First-principles data

| compound | space group | system | method | remark | result |
|---|---|---|---|---|---|
| Ge-II | - | - | r²SCAN+rVV10 | - | formation energy 0.3 eV per atom |
| B20 CoSi | P213 | dilute P solute | r2SCAN meta-GGA | - | heat of solution of P -0.42 eV; heat of solution of P at saturation 0.69 eV; change of volume by one atom of P -0.5 Å³; excess of the heat at saturation over that from the element 1.11 eV |
| La2O2Se | P-3m1 | - | HSE06 hybrid DFT | - | calculated least direct gap 3.65 eV; calculated band gap with spin-orbit coupling 3.26 eV |
| hexagonal Cu4Zr3Ge2 | P-62m, #189 | (11-21)-oriented surface | r2SCAN meta-GGA | on the Cu side of (11−21), O next to Zr, H to Cu and Zr | barrier to splitting adsorbed H2O in r2SCAN 0.33 eV; transition-state energy for splitting H2O in r2SCAN -0.808 eV; energy of H2O's fragments side by side in r2SCAN -3.32 eV |